Formula  Space group  Method  Remark  Pugh's ductility index (B/G)  Longitudinal speed of sound [km s⁻¹]  Shear wave velocity [km s⁻¹]  Average sound velocity [km s⁻¹]  Debye temperature [K]  Lower limit of lattice thermal conductivity [W/(m K)]
tetragonal Y$_5$ScCu$_4$  P4/mmm  r²SCAN  metallic, and in good metals electrons carry most of the heat  1.83  4.56  2.56  2.85  300  0.67